PBEsol+D3(BJ) predicts that K3AlF6 (R-3) has a total energy with respect to the Fm-3m structure of -23.40 meV atom⁻¹.
GAM gives ZnPd₂In (P6₃/mmc, hexagonal) a total energy with respect to the Fm-3m structure of 277.2 meV atom⁻¹.